First-principles data

orthorhombic CaPbMgO4 [Imma, no. 74]
functional: HSE06
calculated bandgap energy: 2.60 eV

monoclinic Tl2Ce2US6 [C2/m, no. 12]
functional: HSE06
calculated bandgap energy: 2.52 eV

monoclinic Y6As2P3S [C2/m, no. 12]
functional: r2SCAN
calculated bandgap energy: 0.00 eV

monoclinic Sr2PtScO6 [C2/m, no. 12]
functional: HSE06
calculated bandgap energy: 0.00 eV

orthorhombic NaGaTeS [I2_12_12_1, no. 24]
functional: r²SCAN+rVV10
calculated bandgap energy: 2.60 eV

YCoF6 [C2]
functional: r²SCAN+U
calculated bandgap energy: 2.51 eV

rutile VO2 [P42/mnm]
functional: HSE06
calculated bandgap energy: 1.87 eV
expt.: VO2 (monoclinic): band gap = 0.6 eV (semiconducting phase, approximate value)

triclinic C8H10CoN4O6S2 [P-1, no. 2]
functional: r²SCAN+rVV10
calculated bandgap energy: 1.75 eV

orthorhombic PdVS2 [Ibam, no. 72]
functional: r²SCAN+rVV10
calculated bandgap energy: 0.00 eV

monoclinic Cu3Mn(PO4)4 [Pm, no. 6]
functional: HSE06
calculated bandgap energy: 1.03 eV

rhombohedral KBe2AlF8 [R-3m, no. 166]
functional: HSE06
calculated bandgap energy: 8.99 eV

orthorhombic ScSeCl [Pmmn, no. 59]
functional: HSE06
calculated bandgap energy: 2.26 eV

monoclinic Tl2HgBr2 [P2_1/m, no. 11]
functional: r²SCAN+rVV10
calculated bandgap energy: 1.16 eV

monoclinic TlPa(BO3)2 [C2/c, no. 15]
functional: HSE06
calculated bandgap energy: 4.74 eV

tetragonal PbLa4Se3 [I4/mmm, no. 139]
functional: r²SCAN+rVV10
calculated bandgap energy: 0.00 eV

monoclinic Tl2Pb2Se3 [C2/m, no. 12]
functional: HSE06
calculated bandgap energy: 0.65 eV

LaCuPH [P4/nmm]
functional: HSE06
calculated bandgap energy: 0.00 eV

orthorhombic Sc4Al3Sn [Pmm2, no. 25]
functional: r2SCAN
calculated bandgap energy: 0.00 eV

tetragonal Rh2VSn [I4/mmm, no. 139]
functional: r2SCAN
calculated bandgap energy: 0.00 eV

AgPuF6 [R-3]
functional: HSE06
calculated bandgap energy: 1.67 eV

rhombohedral Cs3PaPu3Se8 [R-3m, no. 166]
functional: HSE06
calculated bandgap energy: 1.84 eV

Na3LiHf2O6 [C2/m]
functional: r2SCAN
calculated bandgap energy: 5.42 eV

CrUF6 [C2/m]
functional: HSE06
calculated bandgap energy: 2.39 eV

cubic HfRu3C [Pm-3m, no. 221]
functional: HSE06
calculated bandgap energy: 0.00 eV